According to r2SCAN on HSE06 geometries, a complex of a C antisite on the Si site and C-site N (CSi–NC) in 3C-CSi [F-43m, no. 216] (3C polytype, charge 0, spin 1/2, about C3v symmetry, nucleus: C with 4 Si at 1.88 to 1.89 Å, 4.39 Å from the atom with the most spin, mean of 3 alike) has a net spin on the atom (in its Voronoi cell) of 0.012 electrons.